CoNiCu2 (P2/m), 1 + 1 superlattice / DFT (PBE) / mean separation ⟨d⟩ between cobalt and its 12 closest neighbors: 2.512 angstrom / mean separation ⟨d⟩ between nickel and its 12 closest neighbors: 2.511 angstrom
Ag₂CoSn (Pm) / DFT (PBEsol) / mean separation ⟨d⟩ between cobalt and its 12 closest neighbors: 2.828 angstrom